Relaxed structures from a DFT study of CH3CHC adsorbed on Al/Cu-terminated θ-CuAl2(101)

They can include metastable forms and reference structures, such as a clean host or a free molecule. Learned potentials proposed many of the starting structures, and made any amorphous part.

A slab (Al48C3Cu24H4), relaxed in rev-vdW-DF2 with the first 30 atoms held:
79
Lattice="12.0884 0 0 -3.0221 11.6434 0 0 0 22.5" pbc="T T F"
Al 3.979 2.763 6
Al 10.023 2.763 6
Al 0.957 6.644 6
Al 7.001 6.644 6
Al -2.065 10.525 6
Al 3.979 10.525 6
Cu 0 1.254 6.348
Cu 6.044 1.254 6.348
Cu 3.022 5.135 6.348
Cu 9.066 5.135 6.348
Cu 0 9.016 6.348
Cu 6.044 9.016 6.348
Al 0.957 3.626 6.696
Al 7.001 3.626 6.696
Al 3.979 7.507 6.696
Al 10.023 7.507 6.696
Al 0.957 11.388 6.696
Al 7.001 11.388 6.696
Al 2.065 1.235 7.896
Al 8.11 1.235 7.896
Al -0.957 5.116 7.896
Al 5.088 5.116 7.896
Al 2.065 8.997 7.896
Al 8.11 8.997 7.896
Cu 3.022 3.607 8.244
Cu 9.066 3.607 8.244
Cu 0 7.488 8.244
Cu 6.044 7.488 8.244
Cu 3.022 11.369 8.244
Cu 9.066 11.369 8.244
Al 5.076 2.082 8.6
Al 11.108 2.077 8.617
Al 2.054 5.964 8.592
Al 8.097 5.965 8.581
Al 5.069 9.85 8.584
Al -0.953 9.861 8.595
Al 7.017 3.577 9.75
Al 3.999 7.441 9.747
Al 10.027 7.451 9.741
Al 0.958 3.564 9.751
Al 0.974 11.345 9.818
Al 7.002 11.323 9.766
Cu -0.011 5.925 10.128
Cu 6.04 5.932 10.135
Cu 3.014 9.806 10.146
Cu 9.052 9.811 10.136
Cu 3.026 2.033 10.154
Cu 9.023 2.039 10.161
Al 0.972 0.523 10.525
Al 4.039 4.349 10.485
Al 10.037 4.384 10.499
Al 0.988 8.229 10.463
Al 7.007 8.269 10.497
Al 6.845 0.555 10.62
Al 8.096 5.902 11.64
Al -0.996 9.696 11.602
Al 5.045 9.776 11.62
Al 11.133 2.043 11.68
Al 2.007 5.889 11.677
Cu 9.078 0.444 12.032
Al 4.938 2.16 12.032
Cu -0.008 4.342 12.029
Cu 6.126 4.37 12.031
Cu 3.074 8.144 12.015
Cu 9.076 8.203 12.027
Cu 3.002 0.322 12.096
Al 2.057 3.121 12.313
Al -1.337 6.446 12.331
Al 7.695 10.283 12.346
Al 7.716 2.556 12.353
Al 4.735 6.409 12.356
Al 1.634 10.125 12.352
C 3.371 2.001 13.301
C 3.099 1.071 14.283
H 1.002 1.511 14.602
H 3.926 0.456 14.677
C 1.821 0.936 15.059
H -1.513 11.526 15.144
H 1.971 1.304 16.089

A slab (Al48C3Cu24H4), relaxed in rev-vdW-DF2 with the first 30 atoms held:
79
Lattice="12.0884 0 0 -3.0221 11.6434 0 0 0 22.5" pbc="T T F"
Al 3.979 2.763 6
Al 10.023 2.763 6
Al 0.957 6.644 6
Al 7.001 6.644 6
Al -2.065 10.525 6
Al 3.979 10.525 6
Cu 0 1.254 6.348
Cu 6.044 1.254 6.348
Cu 3.022 5.135 6.348
Cu 9.066 5.135 6.348
Cu 0 9.016 6.348
Cu 6.044 9.016 6.348
Al 0.957 3.626 6.696
Al 7.001 3.626 6.696
Al 3.979 7.507 6.696
Al 10.023 7.507 6.696
Al 0.957 11.388 6.696
Al 7.001 11.388 6.696
Al 2.065 1.235 7.896
Al 8.11 1.235 7.896
Al -0.957 5.116 7.896
Al 5.088 5.116 7.896
Al 2.065 8.997 7.896
Al 8.11 8.997 7.896
Cu 3.022 3.607 8.244
Cu 9.066 3.607 8.244
Cu 0 7.488 8.244
Cu 6.044 7.488 8.244
Cu 3.022 11.369 8.244
Cu 9.066 11.369 8.244
Al 5.076 2.082 8.6
Al 11.108 2.077 8.617
Al 2.054 5.965 8.592
Al 8.097 5.965 8.58
Al 5.069 9.85 8.584
Al -0.953 9.861 8.595
Al 7.017 3.577 9.75
Al 3.999 7.441 9.747
Al 10.027 7.451 9.741
Al 0.958 3.564 9.75
Al 0.974 11.344 9.817
Al 7.002 11.323 9.766
Cu -0.011 5.925 10.128
Cu 6.04 5.932 10.135
Cu 3.014 9.806 10.146
Cu 9.052 9.811 10.136
Cu 3.025 2.033 10.154
Cu 9.023 2.039 10.161
Al 0.972 0.523 10.525
Al 4.039 4.349 10.485
Al 10.037 4.383 10.499
Al 0.988 8.229 10.463
Al 7.006 8.269 10.497
Al 6.844 0.555 10.62
Al 8.096 5.902 11.639
Al -0.996 9.695 11.601
Al 5.045 9.775 11.62
Al 11.132 2.042 11.68
Al 2.007 5.888 11.677
Cu 9.077 0.444 12.032
Al 4.937 2.161 12.032
Cu -0.008 4.342 12.03
Cu 6.126 4.37 12.031
Cu 3.074 8.143 12.015
Cu 9.076 8.203 12.027
Cu 3.002 0.321 12.095
Al 2.055 3.118 12.313
Al -1.337 6.446 12.331
Al 7.695 10.283 12.346
Al 7.715 2.556 12.353
Al 4.734 6.408 12.356
Al 1.634 10.124 12.352
C 3.37 2 13.301
C 3.102 1.069 14.282
H 1.003 1.501 14.603
H 3.931 0.456 14.675
C 1.825 0.929 15.059
H -1.505 11.518 15.144
H 1.975 1.298 16.089

A slab (Al48C3Cu24H4), relaxed in rev-vdW-DF2 with the first 30 atoms held:
79
Lattice="12.0884 0 0 -3.0221 11.6434 0 0 0 22.5" pbc="T T F"
Al 3.979 2.763 6
Al 10.023 2.763 6
Al 0.957 6.644 6
Al 7.001 6.644 6
Al -2.065 10.525 6
Al 3.979 10.525 6
Cu 0 1.254 6.348
Cu 6.044 1.254 6.348
Cu 3.022 5.135 6.348
Cu 9.066 5.135 6.348
Cu 0 9.016 6.348
Cu 6.044 9.016 6.348
Al 0.957 3.626 6.696
Al 7.001 3.626 6.696
Al 3.979 7.507 6.696
Al 10.023 7.507 6.696
Al 0.957 11.388 6.696
Al 7.001 11.388 6.696
Al 2.065 1.235 7.896
Al 8.11 1.235 7.896
Al -0.957 5.116 7.896
Al 5.088 5.116 7.896
Al 2.065 8.997 7.896
Al 8.11 8.997 7.896
Cu 3.022 3.607 8.244
Cu 9.066 3.607 8.244
Cu 0 7.488 8.244
Cu 6.044 7.488 8.244
Cu 3.022 11.369 8.244
Cu 9.066 11.369 8.244
Al 5.077 2.082 8.598
Al 11.107 2.075 8.618
Al 2.054 5.965 8.592
Al 8.096 5.965 8.581
Al 5.068 9.848 8.585
Al -0.953 9.861 8.597
Al 0.961 3.567 9.743
Al 3.996 7.444 9.747
Al 10.027 7.451 9.741
Al 7.017 3.577 9.751
Al 0.972 11.347 9.824
Al 7.002 11.323 9.767
Cu -0.013 5.923 10.129
Cu 6.038 5.931 10.134
Cu 3.01 9.808 10.146
Cu 9.053 9.812 10.137
Cu 3.03 2.028 10.151
Cu 9.024 2.038 10.163
Al 0.976 0.521 10.523
Al 4.035 4.345 10.489
Al 10.038 4.379 10.5
Al 0.982 8.228 10.461
Al 7.003 8.269 10.497
Al 6.837 0.558 10.625
Al 8.095 5.9 11.636
Al -1.003 9.696 11.618
Al 5.04 9.773 11.621
Al 11.132 2.037 11.69
Al 2.01 5.875 11.67
Cu 9.073 0.442 12.033
Al 4.929 2.17 12.042
Cu -0.011 4.34 12.03
Cu 6.125 4.372 12.033
Cu 3.068 8.141 12.015
Cu 9.072 8.2 12.025
Cu 2.99 0.323 12.124
Al 2.009 3.051 12.295
Al -1.34 6.445 12.331
Al 1.62 10.115 12.338
Al 7.692 10.281 12.345
Al 7.713 2.555 12.353
Al 4.728 6.406 12.351
C 3.362 2.014 13.319
C 3.129 1.182 14.389
H 5.165 0.507 14.704
H 2.119 1.121 14.826
C 4.186 0.497 15.206
H 0.894 11.103 15.455
H 4.29 1.036 16.165

A slab (Al48C3Cu24H4), relaxed in rev-vdW-DF2 with the first 30 atoms held:
79
Lattice="12.0884 0 0 -3.0221 11.6434 0 0 0 22.5" pbc="T T F"
Al 3.979 2.763 6
Al 10.023 2.763 6
Al 0.957 6.644 6
Al 7.001 6.644 6
Al -2.065 10.525 6
Al 3.979 10.525 6
Cu 0 1.254 6.348
Cu 6.044 1.254 6.348
Cu 3.022 5.135 6.348
Cu 9.066 5.135 6.348
Cu 0 9.016 6.348
Cu 6.044 9.016 6.348
Al 0.957 3.626 6.696
Al 7.001 3.626 6.696
Al 3.979 7.507 6.696
Al 10.023 7.507 6.696
Al 0.957 11.388 6.696
Al 7.001 11.388 6.696
Al 2.065 1.235 7.896
Al 8.11 1.235 7.896
Al -0.957 5.116 7.896
Al 5.088 5.116 7.896
Al 2.065 8.997 7.896
Al 8.11 8.997 7.896
Cu 3.022 3.607 8.244
Cu 9.066 3.607 8.244
Cu 0 7.488 8.244
Cu 6.044 7.488 8.244
Cu 3.022 11.369 8.244
Cu 9.066 11.369 8.244
Al 5.068 2.088 8.575
Al 11.114 2.093 8.572
Al 2.058 5.967 8.594
Al 8.118 5.976 8.622
Al 5.077 9.836 8.587
Al -0.972 9.852 8.566
Al 0.978 3.55 9.741
Al 6.997 3.568 9.731
Al 0.972 11.341 9.748
Al 6.992 11.361 9.706
Al 4.003 7.437 9.763
Al 10.048 7.469 9.82
Cu 3.021 2.049 10.132
Cu 9.047 2.044 10.132
Cu 3.023 9.807 10.143
Cu 9.053 9.817 10.147
Cu -0.001 5.918 10.155
Cu 6.078 5.947 10.19
Al 0.972 0.524 10.478
Al 6.985 0.525 10.502
Al 3.974 4.393 10.508
Al 10.007 4.358 10.476
Al 0.997 8.241 10.518
Al 7 8.299 10.467
Al -0.913 9.851 11.522
Al 5.033 2.004 11.669
Al 11.081 1.963 11.658
Al 2.019 5.884 11.69
Al 5.065 9.792 11.67
Al 8.034 5.713 11.792
Cu 3.071 0.446 12.029
Cu 9.024 0.476 12.03
Cu 0.079 4.222 11.995
Cu 5.998 4.284 12.036
Cu 3.066 8.204 12.034
Cu 9.086 8.421 12.091
Al 7.73 2.595 12.323
Al -1.257 6.22 12.327
Al 1.727 10.332 12.34
Al 7.762 10.509 12.271
Al 1.702 2.483 12.364
Al 4.684 6.402 12.355
C 9.109 6.712 13.154
C 8.774 7.625 14.143
H 7.709 7.768 14.389
H -1.319 8.145 14.809
C 9.728 8.185 15.164
H 9.484 9.224 15.429
H 9.662 7.589 16.092

A slab (Al48C3Cu24H4), relaxed in rev-vdW-DF2 with the first 30 atoms held:
79
Lattice="12.0884 0 0 -3.0221 11.6434 0 0 0 22.5" pbc="T T F"
Al 3.979 2.763 6
Al 10.023 2.763 6
Al 0.957 6.644 6
Al 7.001 6.644 6
Al -2.065 10.525 6
Al 3.979 10.525 6
Cu 0 1.254 6.348
Cu 6.044 1.254 6.348
Cu 3.022 5.135 6.348
Cu 9.066 5.135 6.348
Cu 0 9.016 6.348
Cu 6.044 9.016 6.348
Al 0.957 3.626 6.696
Al 7.001 3.626 6.696
Al 3.979 7.507 6.696
Al 10.023 7.507 6.696
Al 0.957 11.388 6.696
Al 7.001 11.388 6.696
Al 2.065 1.235 7.896
Al 8.11 1.235 7.896
Al -0.957 5.116 7.896
Al 5.088 5.116 7.896
Al 2.065 8.997 7.896
Al 8.11 8.997 7.896
Cu 3.022 3.607 8.244
Cu 9.066 3.607 8.244
Cu 0 7.488 8.244
Cu 6.044 7.488 8.244
Cu 3.022 11.369 8.244
Cu 9.066 11.369 8.244
Al 5.078 2.089 8.59
Al 11.134 2.094 8.616
Al 2.054 5.972 8.568
Al 8.1 5.953 8.589
Al -0.974 9.856 8.573
Al 5.07 9.851 8.576
Al 3.992 7.46 9.749
Al 10.011 7.479 9.7
Al 0.975 11.317 9.74
Al 6.997 11.332 9.733
Al 0.975 3.588 9.814
Al 7.027 3.553 9.762
Cu -0.007 5.934 10.145
Cu 6.047 5.926 10.143
Cu 3.02 9.813 10.132
Cu 9.048 9.809 10.132
Cu 3.017 2.038 10.152
Cu 9.103 2.064 10.197
Al 0.919 0.49 10.485
Al 6.996 0.508 10.502
Al 4.016 4.363 10.521
Al 10.043 4.405 10.481
Al 0.975 8.289 10.476
Al 6.988 8.286 10.502
Al 2.11 5.975 11.543
Al 5.033 2.003 11.682
Al 8.108 5.912 11.661
Al -1.008 9.733 11.656
Al 5.035 9.762 11.669
Al 11.044 1.84 11.844
Cu 3.089 0.348 11.994
Cu 9.016 0.397 12.04
Cu 6.094 4.327 12.031
Cu 3.071 8.215 12.031
Cu 9.027 8.238 12.03
Cu 0.029 4.556 12.111
Al 1.763 2.368 12.309
Al 7.674 2.492 12.35
Al 4.764 6.467 12.339
Al -1.237 6.697 12.259
Al 7.736 10.361 12.324
Al 1.705 10.26 12.362
C 0.055 2.845 13.181
H 9.693 3.687 14.131
C -0.228 3.755 14.191
C 10.509 3.932 14.828
H 0.599 4.203 14.762
H 10.36 4.954 15.205
H 10.424 3.248 15.692
